r2SCAN+U predicts that Fe$_{2}$GaV$_{3}$O$_{12}$ (P$\bar{1}$) has a shear modulus of 45 GPa and a Young's modulus of 117 GPa.

r2SCAN meta-GGA gives K$_{2}$NaInSb$_{2}$ (Ibam) a shear modulus of 11 GPa and a Young's modulus of 29 GPa.

r2SCAN meta-GGA gives Zr$_{3}$SnN (Cmcm) a shear modulus of 70 GPa and a Young's modulus of 180 GPa.

r2SCAN meta-GGA predicts that Ta$_{9}$S$_{5}$ (Aem2) has a shear modulus of 77 GPa and a Young's modulus of 195 GPa.

r2SCAN+rVV10 predicts that NdAgThTe4 (P2/m) has a shear modulus of 13 GPa and a Young's modulus of 33 GPa.

r2SCAN+rVV10 gives TiSb2O6(OH)2 (C2/m) a shear modulus of 61 GPa and a Young's modulus of 153 GPa.

r2SCAN meta-GGA predicts that ScGeBi (Cmcm) has a shear modulus of 18 GPa and a Young's modulus of 50 GPa.

r2SCAN meta-GGA gives CoNi$_{3}$Al$_{4}$ (Im$\bar{3}$m) a shear modulus of 97 GPa and a Young's modulus of 246 GPa.

r2SCAN meta-GGA predicts that Ta$_{13}$O$_{33}$ (P2/m) has a shear modulus of 88 GPa and a Young's modulus of 230 GPa.

DFT (PBEsol) predicts that RbSc15O4 (P-6m2) has a shear modulus of 46 GPa and a Young's modulus of 113 GPa.

r2SCAN meta-GGA gives Sc$_{4}$TaC$_{4}$ (C2/m) a shear modulus of 114 GPa and a Young's modulus of 272 GPa.

r2SCAN+rVV10 predicts that ScSiTe (P-3m1) has a shear modulus of 19 GPa and a Young's modulus of 49 GPa.